First-principles data

Ge2N4Sn [Fd-3m]
functional: r2SCAN
density: 6.90 g/cm³
cohesive energy: 4.28 eV/atom